Calculations on Sc4AsS3 in I4/mmm with WC (remark: doubtful: it includes the strain energy of another functional's geometry) yield an energy of formation of -1.96 eV per atom.

With r2SCAN, we obtain for the (10-10) surface of Y3Pd2Sn3 in P-62m (13.1 Å film) a mean distance to the nearest neighbour of 2.867 Å, a distance between the film's outermost nuclei of 11.32 Å and a shortest distance between two atoms of 2.764 Å.

With r2SCAN+SOC, we obtain for a Si substitutional on Ga (Si_Ga) (next to 4 Cu, 9 Ga and 1 Sc) in ScCu5Ga7 in Cm (1 in 14) (remark: doubtful: it includes the strain energy of another functional's geometry) a substitution energy of 0.56 eV.

Calculations on Hf6Sb2As (10-10) in P-62m (12.9 Å film) with HSE06 yield a work function of 3.99 eV.